Simulation summary

We ran r²SCAN+rVV10 on Sr6RhBi2 in P21/c and found that its total magnetic moment per atom is 0.00 μB/atom.
We ran r²SCAN+rVV10 on Na2MoS4 in P21/m and found that its electron effective mass along b is 0.55 m_e, its effective electron mass at 8° to the [10−1] direction is 1.0 m_e and its effective electron mass at 19° to the [101] direction is 2.0 m_e.
When SrAg2Al in R-3m is calculated with DFT-r2SCAN, the unscreened free-electron (Drude) plasma energy is 6.03 eV, the minimum unscreened plasma energy over polarizations is 3.06 eV, the ħω of the lowest plasmon is 3.18 eV, the spectral width of the transmission window above the plasmon is 0.00 eV, the plasmonic figure of merit −ε′/ε″ at 633 nm is 1.6 and the solar absorptance at zero transmittance is 30 %.
When yttrium nickel manganite (Y2NiMnO6) in P21/c is calculated with r²SCAN+U, the shear elastic modulus is 92.9 GPa, the elastic modulus (E) is 240 GPa, the Poisson's ratio ν is 0.29, the crystallographic density D_x is 5.93 g cm⁻³, the K is 194 GPa and the universal elastic anisotropy (A_U) is 0.14.
When BiHgCl3 in P-1 is calculated with r²SCAN+rVV10, the V/N is 26.8 Å³/atom.
When Y2Rh3Ir2B4 in Fmmm is calculated with DFT-r2SCAN, the unscreened free-electron (Drude) plasma energy is 3.11 eV, the minimum unscreened plasma energy over polarizations is 2.49 eV, the ħω of the lowest plasmon is 14.23 eV, the solar absorptance at zero transmittance is 48 %, the daylight transmittance of a 10 nm film is 25 % and the width of the hyperbolic region is 0.00 eV.
We ran DFT-r2SCAN on Gd3NbO7 in Pnma and found that its conduction-band effective mass along a is 0.91 m_e, its electron effective mass along b is 7.0 m_e and its electron effective mass along the c axis is 30 m_e.
We ran r²SCAN+U on 21R hexagonal perovskite Ba7Ca2Mn5O20 and found that its electron DOS effective mass is 5.7 m_e, its effective density of states in the conduction band at 300 K is 3.4e+20 cm^-3, its energy difference from the first conduction band to the next with the same spin is 0.03 eV, its effective mass of holes is 2.9 m_e, its hole DOS mass m_dh is 2.8 m_e and its N_V (300 K) is 1.2e+20 cm^-3.
When CrPd4Au in C2/m is calculated with DFT-r2SCAN, the worst-axis resistivity scaling figure of merit ρ_0 × λ is 16.4 ×10⁻¹⁶ Ω m².
We ran r²SCAN+rVV10 on K4La3NpSe8 in R-3m and found that its Np magnetic moment is 3.74 μB.
We ran DFT-r2SCAN on LaAu3Zn in Pnma and found that its number of electrons in occupied 5d states per La atom is 2.4, its occupied La 5d band centre relative to E_F is -3.01 eV, its number of electrons in occupied 4f states per La atom is 0.2, its occupied La 4f band centre relative to E_F is -2.49 eV, its number of electrons in occupied 5d states per Au atom is 9.7 and its occupied Au 5d band centre relative to E_F is -4.62 eV.
We ran DFT-r2SCAN on Au3In2Sn2 in C2/m and found that its elastic constant C11 is 127 GPa, its elastic constant C12 is 52.4 GPa, its elastic constant C13 is 50.8 GPa, its elastic constant C22 is 71.5 GPa, its elastic constant C23 is 51.8 GPa and its elastic constant C33 is 78.1 GPa.
When Fe2Pd6Cu in Fmmm is calculated with DFT-r2SCAN, the number of electrons in occupied 3d states per Fe atom is 6.3, the occupied Fe 3d band centre relative to E_F is -4.14 eV, the number of electrons in occupied 4d states per Pd atom is 9.4, the occupied Pd 4d band centre relative to E_F is -3.00 eV, the number of electrons in occupied 3d states per Cu atom is 9.7 and the occupied Cu 3d band centre relative to E_F is -2.63 eV.
We ran DFT-r2SCAN on Ta3V8Mo in P3m1 and found that its mean Bader atomic volume of tantalum is 17.7 Å³, its mean Bader atomic volume of vanadium is 13.0 Å³ and its mean Bader atomic volume of molybdenum is 19.3 Å³.
When Ti4NbPd3 in P4/mmm is calculated with DFT-r2SCAN, the theoretical VBM–CBM gap is 0.00 eV.
When BaAl4 in I4/mmm is calculated with DFT-r2SCAN, the interband ε_2 at 0.5 eV is 23, the interband ε_2 at 0.75 eV is 26, the interband ε_2 at 1 eV is 23, the interband ε_2 at 1.25 eV is 20, the interband ε_2 at 1.5 eV is 24 and the interband ε_2 at 2 eV is 33.